DFT results

amorphous InGaZnO4 (cooled at 270 K/ps), O atom (bonded to 1 In, 1 Ga and 1 Zn; 2.11 Å from the defect) at interstitial H (charge -1; as a hydroxyl; nearest metals Zn at 2.4 Å, Zn at 2.5 Å, Ga at 2.5 Å, Zn at 2.9 Å and Zn at 3.1 Å) by r2SCAN (remark: such values missed their lab check; a learned potential made the glass; metals trap two of the electrons, and in HSE06 such forms are almost never as stable as charge +1) -> ¹⁷O C_Q -3.66 MHz, electric field gradient asymmetry parameter 0.40